Compound  Symmetry  Case  Theory  Remark  Highest optical phonon frequency at Γ [cm-1]
CaCuTeF  P4/nmm  +0.75% isotropic strain within the (001) plane  PBEsol  without LO-TO splitting  279
A15 Nb₃Sn  Pm3̄n  -  PET-OMat-S (machine-learned potential)  without LO-TO splitting  190
CuMn₂As₂O₈  P1̄  -  r²SCAN  without LO-TO splitting  852
AgIn₃As₂Se₂  P4̄m2  -  r²SCAN  without LO-TO splitting  224
HfTiSi  P6̄2m  -  PET-OMat-S (machine-learned potential)  without LO-TO splitting  433
MgTaSb  P4/nmm  -  PET-OMAD-S (machine-learned potential)  without LO-TO splitting  257
HfMoPt4  Pmmm  -  PBEsol  without LO-TO splitting  196
In₂AlGaB₂N₆  P1  -  PET-OMat-S (machine-learned potential)  without LO-TO splitting  1266
IrCuGaAl  Cmme  -  PBEsol  without LO-TO splitting  318
AlB₄N₅  R3m  -0.5% isotropic strain within the (0001) plane  r²SCAN  without LO-TO splitting  1269
Sn₇Si  R3m  -  PET-OMat-S (machine-learned potential)  without LO-TO splitting  301
L12 PtPd₃  Pm3̄m  -3% isotropic strain within the (001) plane  PBEsol  without LO-TO splitting  240
In2GeSTe2  P3m1  -  PBEsol  without LO-TO splitting  174
HfSn₂S₄Se₂  P3̄m1  -  r²SCAN+rVV10  without LO-TO splitting  339
Ru₂PtNi  P4mm  -  MACE-MPA-0 (machine-learned potential)  without LO-TO splitting  204
CaPt3B  P4mm  -  HSEsol  without LO-TO splitting  622
Mg2SnZnO4  Pmm2  -  r²SCAN+rVV10  without LO-TO splitting  563
Cu2ZnGeS2Se2  Fmm2  -  PBEsol  without LO-TO splitting  331
Cs2TiCl6  P-3m1  -  PBEsol  without LO-TO splitting  318
Pt₃Se₄Te₂  P3m1  -  rVV10  without LO-TO splitting  196
Sr₂Ga₂Si₂PN₅  P1  -  r²SCAN  without LO-TO splitting  930
ZrTaGa  Imma  -  PBEsol  without LO-TO splitting  288
Li₂MgCdP₂  P4̄m2  -  PBEsol  without LO-TO splitting  392
GaAl₃Sb₃As  Pmm2  -  PBE0-1/3  without LO-TO splitting  358
Ca₂HgZnSe₄  R3m  cell parameters taken from Ca₂HgZnS₄  r²SCAN  without LO-TO splitting  313
BaLaZn₂Si₂  P3̄m1  -1% isotropic strain within the (0001) plane  HSE06  without LO-TO splitting  314
SbI₃Br₂Cl₆  P1̄  external pressure of 6 GPa  HSE06+D3(BJ)  without LO-TO splitting  406
InGeBi  Cm  -  SevenNet-0 (machine-learned potential)  doubtful: it relaxed to a cell whose proportions differ from the given one's by over 8%; without LO-TO splitting  88
GaAlSb₂  Pmn2₁  -  PET-OMat-S (machine-learned potential)  without LO-TO splitting  302
In2SnF4  I4/mmm  -  rVV10  without LO-TO splitting  316
CdHg₄STe₄  Imm2  -  r²SCAN  without LO-TO splitting  228
TiMoSi2  Pmm2  -  PBEsol  without LO-TO splitting  435